Li2Pt3Ga in P-3m1
functional: r2SCAN
magnetic moment: 0.00 μB/atom

Si<sub>4</sub>P<sub>4</sub>SeS in Cm, no. 8
functional: r2SCAN
magnetic moment: 0.00 μB/atom

LiCuO2 in R-3m
functional: HSE06
magnetic moment: 0.00 μB/atom

SnGe<sub>2</sub>N<sub>4</sub> in R-3m, no. 166
functional: r2SCAN
magnetic moment: 0.00 μB/atom